First-principles data

acetylacetone (enol) adsorbed on Ge(100)-(2×1), with one SH and one H on each dimer, and every SH on the same side of the row, molecular adsorption, coverage 0.78 nm⁻²; r²SCAN+rVV10 (remark: not checked against measurements); adsorption energy (negative if bound) -0.54 eV
HfZrO4 (Pc), La on Zr's site next to Y on Zr's site, polar orthorhombic phase, Hf and Zr in alternate (001) planes, charge -1, spin 1/2, about C1 symmetry, nucleus: Y with 8 O at 2.14 to 2.92 Å, part of the defect, 2.23 Å from the atom with the most spin; PBEsol on HSE06 geometries (remark: this charge is never the stable one; the isotropic part lacks core polarization); isotropic ⁸⁹Y hyperfine coupling a 5.35 MHz; axial ⁸⁹Y hyperfine coupling b (A∥ = a + 2b) -0.54 MHz
Si(100)-(2×1) saturated with coadsorbed NH2 and H (one of each per dimer, NH2 in a same-side arrangement along the row), etch step (*Si)2(*SiH)Si(NH2) + HBr(g) → (*Si)2SiBr(NH2) + *SiH2 (HBr breaking the Si-Si dimer bond), supercell cross-section 1.18 nm²; HSE06-D3(BJ)//r²SCAN+rVV10 (remark: r2SCAN+rVV10 missed its lab check on barriers; a higher saddle may lie on the way); transition-state energy (relative to the separated reactants) 0.42 eV; reverse barrier 1.57 eV
transition state for the gas-phase protolysis reaction BCl3 + CH3C(O)OH → BCl2OC(CH3)(O) + HCl, S = 0 pathway; ωB97X-D3(BJ); H-Cl distance (forming bond) 1.40 Å; H-Cl Mayer bond order (forming bond) 0.72
amorphous Ga2O3, O atom (bonded to 3 Ga; 3.18 Å from the defect) at interstitial H (charge -1; as a hydroxyl; nearest metals Ga at 2.5 Å, Ga at 2.5 Å, Ga at 2.7 Å, Ga at 3.2 Å and Ga at 3.2 Å); r2SCAN meta-GGA (remark: such values missed their lab check; a learned potential made the glass; metals trap two of the electrons); quadrupole coupling C_Q of ¹⁷O 4.92 MHz; field-gradient asymmetry η 0.77
transition state for the gas-phase protolysis reaction Al(CH3)2(NH2) + NH3 → Al(CH3)(NH2)2 + CH4, S = 0 pathway; ωB97X-D3(BJ); magnitude of the imaginary frequency 1494 cm-1; Al-H distance (additional bond between the two reactants) 1.81 Å; Al-H Mayer bond order (additional bond between the two reactants) 0.17; total Hirshfeld charge on the first reactant's atoms -0.04 e
wurtzite GaN (P63mc), In on Ga's site next to interstitial Ga, charge +3, atom: In with 4 N at 2.09 to 2.19 Å, part of the defect; r²SCAN ΔSCF (remark: such values missed their lab check, which had only other elements); core-level In 3d binding-energy shift (relative to In on Ga's site at charge 0) 1.27 eV; initial-state part of the In 3d shift (relative to In on Ga's site at charge 0) 1.28 eV; final-state (screening) part of the In 3d shift (relative to In on Ga's site at charge 0) -0.01 eV
amorphous SiO2 with 4.1 OH per nm², band of the Si-O stretch of OH bonded to Si (the lower in wavenumber of 2 such; one mode per cell) at the reacting site after the step O-H* + O-Hf(OH)3* → (O)2Hf(OH)2* + H2O (earlier: HfCl4 binds at O-H and loses Cl as HCl, then H2O replaces the grafted group's Cl with OH, releasing HCl (three times)), 1.5 nm² cell; DFT (PBEsol) (remark: not checked against measurements; one small patch, and a learned potential made the glass; the product may have lower forms; rough, from few k-points); infrared intensity (per cell, summed over both in-plane directions) 140 km/mol
gallium zinc oxide (amorphous, 1 Ga per 2 Zn), Zn atom (neighbours O at 1.93, 2.00, 2.06 and 2.11 Å; nearest metal Zn at 2.70 Å; 3.72 Å from the defect) at an O vacancy holding one H (charge 0; as H on metal; the missing O was bonded to 1 Ga and 3 Zn; nearest metals Ga at 2.0 Å, Zn at 2.0 Å, Zn at 2.5 Å, Zn at 2.5 Å and Zn at 2.8 Å); HSE06 on r²SCAN geometries (remark: not checked against measurements; a learned potential made the glass; the isotropic part lacks core polarization; this form is never the stable one in HSE06); isotropic ⁶⁷Zn hyperfine coupling 10.5 MHz; principal ⁶⁷Zn hyperfine value (smallest in size) 9.5 MHz; principal ⁶⁷Zn hyperfine value (middle in size) 9.8 MHz; principal ⁶⁷Zn hyperfine value (largest in size) 12.2 MHz
hydroxylated α-Al2O3(0001) surface bearing 15.3 bridging OH per nm², reaction O-Si(SiCl3)Cl2* + H2O → O-Si(SiCl3)Cl(OH)* + HCl (co-reactant's ligand exchange; following O-H* + Si2Cl6 → O-Si(SiCl3)Cl2* + HCl; the grafted Si is bonded to one O and two OH of the surface; SiCl3 = trichlorosilyl), slab area 1.37 nm² per cell; HSE06-D3(BJ)//r²SCAN+rVV10 (remark: not checked against measurements); adsorption energy before reaction (negative if bound) -0.74 eV; reaction energy (from the separated reactants to the separated products) 0.03 eV; reaction energy (from the separated reactants to the separated products, at the best site found) -0.08 eV; reaction energy (from the separated reactants to the adsorbed products, before desorption) -0.43 eV; desorption energy of the gaseous product 0.46 eV
Cr-substituted GaN in the layered hexagonal phase, kept flat, with Cr at 16.7% cation-site occupancy, σ = 0, single SQS configuration, Ga40Cr8N48; HSE06 on r²SCAN+rVV10 geometries (remark: this method missed its lab check); calculated band gap (counting any defect levels) 1.85 eV
amorphous In-Ga-Zn-O (In:Ga:Zn = 1:2:1), O atom (neighbours Ga at 1.79 Å (which has 3 O), Ga at 1.87 Å (4 O), Zn at 2.01 Å (4 O); 3.62 Å from the defect) at an O vacancy (charge +2; the missing O was bonded to 1 In, 1 Ga and 1 Zn; nearest metals In at 2.1 Å, Zn at 2.3 Å, Ga at 2.6 Å, Ga at 3.7 Å and Ga at 3.9 Å); HSE06 ΔSCF on r²SCAN geometries (remark: not checked against measurements; a learned potential made the glass; without the cell's charged background, about 0.2 eV higher per unit of positive charge); core-level O 1s binding-energy shift (relative to its element's mean in the defect-free film) 0.72 eV
reaction Ni(EtCp)2* → Ni(cyclo[C(CHCH3)CHCHCHCH])(EtCp)* + H* on Ni/Si-terminated NiSi(111) precovered with 1.3 (EtCp) per nm², cell cross-section 1.54 nm^2; rev-vdW-DF2 (remark: this method missed its lab check on clean surfaces' barriers); activation barrier from the adsorbed reactant 0.86 eV; reverse activation barrier from the separately adsorbed products 1.84 eV
Pt(CO) adsorbed on Si-terminated PtSi(011) (axes b < a < c) with 5.1 Cl per nm² adsorbed beforehand, cell cross-section 1.58 nm^2; r²SCAN+rVV10//rev-vdW-DF2 (remark: the same calculation in rev-vdW-DF2 missed its lab check on clean surfaces; the surface itself rearranges); formation energy (against Pt(s), CH4(g), H2O(g) and H2(g)) 2.10 eV; change in adsorption energy from the clean surface (positive if weaker) 0.81 eV
CuAu-I ordered InGaAs2 (P-4m2), H interstitial next to an In vacancy, In and Ga in alternate (001) planes (the real alloy is mostly random), charge -2, Cs symmetry, local vibrational mode: the 2nd highest of 3, a bend or wag of H across its bond to As; r2SCAN meta-GGA; harmonic wavenumber 580 cm-1; harmonic wavenumber (64-site cell, one k-point) 583 cm-1; harmonic wavenumber (D in place of the defect's H) 416 cm-1
germanium interstitial in amorphous SiBCN with 8% hydrogen, q = +2, ensemble mean over amorphous models, lowest-energy site in each; r2SCAN meta-GGA (remark: this method missed its lab check; the glass is a bond-switching model; the guest binds to a flaw of the glass in some cells); distance from Ge to its nearest atom 1.89 Å
gallium zinc oxide (amorphous, 1 Ga per 1 Zn), O atom (bonded to 2 Ga and 1 Zn; 2.85 Å from the defect) at an O vacancy holding one H (charge -1; as H on metal; the missing O was bonded to 2 Ga and 1 Zn; nearest metals Zn at 1.7 Å, Ga at 1.7 Å, Ga at 2.1 Å, Zn at 3.4 Å and Ga at 3.5 Å); r2SCAN meta-GGA (remark: not checked against measurements; a learned potential made the glass; metals trap two of the electrons; without the cell's charged background, about 0.2 eV higher per unit of positive charge; with the core hole its sign may differ); initial-state O 1s binding-energy shift (relative to its element's mean in the defect-free film) 0.24 eV; initial-state O 1s binding-energy shift (relative to the same atom without the defect) -0.10 eV
the aqueous cleavage of the Si-O bond of SiF3-OSi(OH)3 (a cluster model of SiO2) by HF2⁻, 6 further explicit waters, etchant at 1 mol/L, an alternative to the lowest path found, associative path; ωB97M-V/SMD//B3LYP-D4 (remark: this method missed its lab check; rough, as a constrained structure stands in for a saddle); Gibbs energy barrier at 25 °C (largest rise from the reactants or any minimum reached first) 33.1 kJ/mol
Ta(110) (clean surface), ordered monolayer of the sulfonic acid C12H26O3S (R-SO3H → RSO3* + ½ H2, R = dodecyl), surface density 5.21 molecules per nm², 2 in each cell; BEEF-vdW on rev-vdW-DF2 geometries (remark: not checked against measurements); reaction energy per molecule (from the uncoated surface and the gas, negative if favourable) -2.71 eV; work function of the uncoated surface 5.01 eV
regular C-C bond with added F near the SiO2/4H-SiC interface (polar faces, model 4), interface 1 (SiO2 on the silicon face, (0001), of 4H-SiC), 1.1 Å into the 4H-SiC; HSE06 hybrid DFT (remark: one site in one model; the passivant doesn't stay bonded at the defect; the defect moves or rebonds away from this site; its depth differs with its charge; this method missed its lab check); transition level above valence band of 4H-SiC (+1/-1) 1.28 eV
interstitial F at the coincidence interface of RuAl(110) with O-terminated α-quartz SiO2(0001), lowest-energy site, one solute atom per 1.26 nm², 10:6 surface unit cell match, twist angle 0°, SiO2 strain 1.1% and -1%; r2SCAN meta-GGA (remark: an idealized interface, with no sites tried inside the SiO2; the partner has distorted; may not be fully relaxed; the host has moments that may be an artifact; the interface was relaxed in a higher electronic state); shortest F-Al distance from the solute 1.77 Å; Bader charge of the F solute -0.93 e; Voronoi volume of the F solute 14.5 Å³
Zn2SnO4 (P4122), Mg on Sn's site; r2SCAN meta-GGA; Bader charge of the Mg atom (defect charge 0) 1.75 e; Bader charge of the Mg atom (defect charge -1) 1.75 e; Bader charge of the Mg atom (defect charge -2) 1.75 e
HfSiO4 (I41/amd), Fe-for-Si substitution; r²SCAN with HSE06 band edges (remark: less sure for a partly filled d or f shell; the host's gap may be too narrow; this method missed its lab check); transition level above valence band (+2/+1) 0.62 eV; transition level below conduction band (+2/+1) 6.62 eV; transition level above valence band (+1/0) 1.62 eV; transition level below conduction band (+1/0) 5.62 eV; transition level above valence band (0/-1) 2.41 eV; transition level below conduction band (0/-1) 4.83 eV
H at an interstitial site near the interface between (0001)-oriented 4H-SiC and its Al2O3 overlayer, C-face (000-1) 4H-SiC/a-Al2O3 interface 2, 0.2 Å on the Al2O3 side, bonded to 1 C in the +1 state and to 1 C in the -1 state; HSE06 hybrid DFT (remark: one site in one model); net spin moment (charge state -1) 0.00 μB; length of the H atom's shortest bond, to C (charge state -1) 1.101 Å; intrinsic atomic orbital (IAO) charge of the H atom (charge state -1) 0.18 e